Computed values

According to r2SCAN meta-GGA, CuFeAlS₄ in P4₁22, tetragonal has a B/G of 2.02, a speed of longitudinal sound waves of 6.37 km/s, a transverse sound velocity of 3.48 km/s, an average sound velocity of 3.88 km/s, a Θ_D of 453 K and a minimum lattice thermal conductivity of 1.1 W m-1 K-1. At the r2SCAN meta-GGA level, Sr₂PtGa₃ in P6̄m2, hexagonal (remark: metallic, and in good metals electrons carry most of the heat) shows a B/G of 2.06, a speed of longitudinal sound waves of 3.78 km/s, a transverse sound velocity of 2.05 km/s, an average sound velocity of 2.29 km/s, a Θ_D of 233 K and a minimum lattice thermal conductivity of 0.51 W m-1 K-1. According to r2SCAN meta-GGA, Sr₃Ir₄Ge₄ in I4̄3m, cubic (remark: metallic, and in good metals electrons carry most of the heat) has a B/G of 2.47, a speed of longitudinal sound waves of 4.42 km/s, a transverse sound velocity of 2.27 km/s, an average sound velocity of 2.54 km/s, a Θ_D of 275 K and a minimum lattice thermal conductivity of 0.66 W m-1 K-1. At the r2SCAN meta-GGA level, Rh4CuGa3 in R-3m (remark: metallic, and in good metals electrons carry most of the heat) shows a B/G of 2.43, a speed of longitudinal sound waves of 5.56 km/s, a transverse sound velocity of 2.86 km/s, an average sound velocity of 3.21 km/s, a Θ_D of 403 K and a minimum lattice thermal conductivity of 1.1 W m-1 K-1. According to r2SCAN meta-GGA, La₄MnOS₆ in P6₃mc, hexagonal has a B/G of 2.46, a speed of longitudinal sound waves of 4.72 km/s, a transverse sound velocity of 2.42 km/s, an average sound velocity of 2.72 km/s, a Θ_D of 287 K and a minimum lattice thermal conductivity of 0.67 W m-1 K-1. According to r2SCAN meta-GGA, Ni5Pt7 in Pmm2 (remark: metallic, and in good metals electrons carry most of the heat) has a B/G of 2.44, a speed of longitudinal sound waves of 4.56 km/s, a transverse sound velocity of 2.35 km/s, an average sound velocity of 2.63 km/s, a Θ_D of 327 K and a minimum lattice thermal conductivity of 0.90 W m-1 K-1. At the r2SCAN meta-GGA level, BaLaSi₄N₇ in P6₃mc, hexagonal shows a B/G of 1.97, a speed of longitudinal sound waves of 7.57 km/s, a transverse sound velocity of 4.16 km/s, an average sound velocity of 4.64 km/s, a Θ_D of 590 K and a minimum lattice thermal conductivity of 1.6 W m-1 K-1. According to r2SCAN meta-GGA, ZrCr₆P₄ in P6̄m2, hexagonal (remark: metallic, and in good metals electrons carry most of the heat) has a B/G of 1.23, a speed of longitudinal sound waves of 6.78 km/s, a transverse sound velocity of 4.24 km/s, an average sound velocity of 4.67 km/s, a Θ_D of 585 K and a minimum lattice thermal conductivity of 1.5 W m-1 K-1. At the r2SCAN meta-GGA level, Sr₂BiZnO₅ in Cmc2₁, orthorhombic (remark: metallic, and in good metals electrons carry most of the heat) shows a B/G of 2.11, a speed of longitudinal sound waves of 4.92 km/s, a transverse sound velocity of 2.65 km/s, an average sound velocity of 2.96 km/s, a Θ_D of 362 K and a minimum lattice thermal conductivity of 0.96 W m-1 K-1. According to r2SCAN meta-GGA, GaNbO4 in C2/m has a B/G of 2.79, a speed of longitudinal sound waves of 7.43 km/s, a transverse sound velocity of 3.65 km/s, an average sound velocity of 4.10 km/s, a Θ_D of 527 K and a minimum lattice thermal conductivity of 1.5 W m-1 K-1. At the r2SCAN meta-GGA level, MgIr₄Ga₃ in R3̄m, rhombohedral (remark: metallic, and in good metals electrons carry most of the heat) shows a B/G of 2.11, a speed of longitudinal sound waves of 4.98 km/s, a transverse sound velocity of 2.68 km/s, an average sound velocity of 2.99 km/s, a Θ_D of 370 K and a minimum lattice thermal conductivity of 0.99 W m-1 K-1. According to r2SCAN meta-GGA, Sc₅Ni₄Pd in P4/mmm, tetragonal (remark: metallic, and in good metals electrons carry most of the heat) has a B/G of 2.46, a speed of longitudinal sound waves of 5.56 km/s, a transverse sound velocity of 2.86 km/s, an average sound velocity of 3.20 km/s, a Θ_D of 378 K and a minimum lattice thermal conductivity of 0.99 W m-1 K-1. According to r2SCAN meta-GGA, ZrNb₂B₆ in P6/mmm, hexagonal (remark: metallic, and in good metals electrons carry most of the heat) has a B/G of 1.26, a speed of longitudinal sound waves of 9.28 km/s, a transverse sound velocity of 5.76 km/s, an average sound velocity of 6.35 km/s, a Θ_D of 891 K and a minimum lattice thermal conductivity of 2.6 W m-1 K-1. According to r2SCAN meta-GGA, Y₉In₃N₂ in P3̄m1, trigonal (remark: metallic, and in good metals electrons carry most of the heat) has a B/G of 1.64, a speed of longitudinal sound waves of 4.77 km/s, a transverse sound velocity of 2.77 km/s, an average sound velocity of 3.07 km/s, a Θ_D of 315 K and a minimum lattice thermal conductivity of 0.68 W m-1 K-1. Experimentally, Sb2S3 (Pnma) has a Debye temperature of 310 K (orthorhombic). According to r2SCAN+rVV10, orthorhombic antimony sulfide has a B/G of 1.70, a speed of longitudinal sound waves of 3.34 km/s, a transverse sound velocity of 1.92 km/s, an average sound velocity of 2.13 km/s, a Θ_D of 218 K and a minimum lattice thermal conductivity of 0.47 W m-1 K-1. According to r2SCAN meta-GGA, W₂Mo in P3̄m1, trigonal (remark: metallic, and in good metals electrons carry most of the heat) has a B/G of 2.04, a speed of longitudinal sound waves of 5.57 km/s, a transverse sound velocity of 3.03 km/s, an average sound velocity of 3.38 km/s, a Θ_D of 401 K and a minimum lattice thermal conductivity of 1.0 W m-1 K-1. According to r2SCAN meta-GGA, CuZr₄Se₄S₄ in F4̄3m, cubic (remark: metallic, and in good metals electrons carry most of the heat) has a B/G of 1.95, a speed of longitudinal sound waves of 4.68 km/s, a transverse sound velocity of 2.58 km/s, an average sound velocity of 2.88 km/s, a Θ_D of 303 K and a minimum lattice thermal conductivity of 0.68 W m-1 K-1. According to r2SCAN meta-GGA, Tb₂O(SeO₃)₂ in P4₂/ncm, tetragonal has a B/G of 2.23, a speed of longitudinal sound waves of 5.26 km/s, a transverse sound velocity of 2.79 km/s, an average sound velocity of 3.11 km/s, a Θ_D of 391 K and a minimum lattice thermal conductivity of 1.1 W m-1 K-1. At the r2SCAN meta-GGA level, CaGa2Sn in P4/mmm (remark: metallic, and in good metals electrons carry most of the heat) shows a B/G of 2.42, a speed of longitudinal sound waves of 3.71 km/s, a transverse sound velocity of 1.92 km/s, an average sound velocity of 2.15 km/s, a Θ_D of 228 K and a minimum lattice thermal conductivity of 0.53 W m-1 K-1. At the r2SCAN+U level, Ba2ScWO6 in R-3m shows a B/G of 2.94, a speed of longitudinal sound waves of 5.72 km/s, a transverse sound velocity of 2.77 km/s, an average sound velocity of 3.11 km/s, a Θ_D of 386 K and a minimum lattice thermal conductivity of 1.1 W m-1 K-1. According to r2SCAN meta-GGA, HfPd₅Si in P4/mmm, tetragonal (remark: metallic, and in good metals electrons carry most of the heat) has a B/G of 2.68, a speed of longitudinal sound waves of 5.01 km/s, a transverse sound velocity of 2.50 km/s, an average sound velocity of 2.80 km/s, a Θ_D of 335 K and a minimum lattice thermal conductivity of 0.89 W m-1 K-1. At the r2SCAN meta-GGA level, SrCdP4O12 in P21/c shows a B/G of 1.78, a speed of longitudinal sound waves of 5.04 km/s, a transverse sound velocity of 2.86 km/s, an average sound velocity of 3.18 km/s, a Θ_D of 400 K and a minimum lattice thermal conductivity of 1.1 W m-1 K-1. According to r2SCAN meta-GGA, CaYCu₂Sn₂ in P3̄m1, trigonal (remark: metallic, and in good metals electrons carry most of the heat) has a B/G of 1.57, a speed of longitudinal sound waves of 4.31 km/s, a transverse sound velocity of 2.53 km/s, an average sound velocity of 2.81 km/s, a Θ_D of 296 K and a minimum lattice thermal conductivity of 0.65 W m-1 K-1. At the r2SCAN meta-GGA level, Ba₃Pt₇Ag₂ in R3̄m, rhombohedral (remark: metallic, and in good metals electrons carry most of the heat) shows a B/G of 2.82, a speed of longitudinal sound waves of 3.62 km/s, a transverse sound velocity of 1.78 km/s, an average sound velocity of 2.00 km/s, a Θ_D of 216 K and a minimum lattice thermal conductivity of 0.53 W m-1 K-1.